According to DD-RSH-CAM, thortveitite-type Sc<sub>2</sub>Ge<sub>2</sub>O<sub>7</sub> in C2/m, monoclinic ((100)-plane biaxial strain: -3%) has a calculated smallest valence-to-conduction band gap at the same k-point of 8.000 eV.
According to vdW-DF, Hf<sub>2</sub>SnS<sub>4</sub>Se<sub>2</sub> in P-3m1, trigonal (shear strain of +5.4% between the [0001] and [1-100] directions) has an E<sub>strain</sub> of 0.939 meV atom⁻¹ and a shear stress τ of 0.203 GPa.